Sc4IrBi in P21/m
functional: r²SCAN
mean Sc Bader volume: 14.3 Å^3
mean Ir Bader volume: 34.7 Å^3
mean Bi Bader volume: 41.4 Å^3

SrCaAuAs in F-43m, No. 216
functional: r2SCAN+rVV10
mean Sr Bader volume: 18.3 Å^3
mean Ca Bader volume: 14.5 Å^3
mean Au Bader volume: 32.7 Å^3
mean As Bader volume: 35.2 Å^3

Cs3ScSb2 in Ibam
functional: r2SCAN+rVV10
mean Cs Bader volume: 43.4 Å^3
mean Sc Bader volume: 14.3 Å^3
mean Sb Bader volume: 62.4 Å^3

ZrZn2Ge in I4/mmm, No. 139
functional: r²SCAN
mean Zr Bader volume: 14.8 Å^3
mean Zn Bader volume: 15.8 Å^3
mean Ge Bader volume: 20.4 Å^3

K3Zn2Cl2F5 in I4/mmm, No. 139
functional: r²SCAN
mean K Bader volume: 17.9 Å^3
mean Zn Bader volume: 8.9 Å^3
mean Cl Bader volume: 30.5 Å^3
mean F Bader volume: 13.7 Å^3

C14H8Mn2N2O10 in P21/c, No. 14
functional: r2SCAN+rVV10
mean N Bader volume: 13.1 Å^3
mean H Bader volume: 4.0 Å^3
mean Mn Bader volume: 10.1 Å^3
mean C Bader volume: 8.6 Å^3
mean O Bader volume: 15.7 Å^3

Na5Li3Ti5O14 in P1, No. 1
functional: r²SCAN
mean Na Bader volume: 7.6 Å^3
mean Li Bader volume: 3.2 Å^3
mean Ti Bader volume: 6.9 Å^3
mean O Bader volume: 14.6 Å^3

CuScSn2Se5 in Cmc21, No. 36
functional: r2SCAN+rVV10
mean Cu Bader volume: 13.8 Å^3
mean Sc Bader volume: 10.6 Å^3
mean Sn Bader volume: 23.3 Å^3
mean Se Bader volume: 29.7 Å^3